Computed values

crystal, system, functional, remark, result
amorphous Al2O3 with 7.2 OH per nm², "MoO2Cl2 adsorbed on a full inhibitor layer of 1,2-ethanedithiol (bound by ethanedithiol + OH* → C2H5S2* + H2O; 2.7 per nm²), 1.11 nm² cell", r2SCAN+rVV10, one patch of a glass that a learned potential made; the slab has a lower form, shortest distance from the molecule's Mo to an inhibitor's S 2.53 Å; height of the precursor's Mo above the undisturbed layer's top heavy atom -1.3 Å; net Bader charge of the adsorbed molecule -0.31 e
pristine Mo(110), "MoO2Cl2 adsorbed on a full inhibitor layer of thiophene (bound by thiophene → C4H4S*; 2.6 per nm²), 1.54 nm² supercell", r2SCAN+rVV10, -, shortest distance from the molecule's Mo to an inhibitor's S 2.54 Å; shortest distance from the molecule's O to the surface's Mo 1.91 Å; height of the precursor's Mo above the undisturbed layer's top heavy atom 1.4 Å; net Bader charge of the adsorbed molecule -0.83 e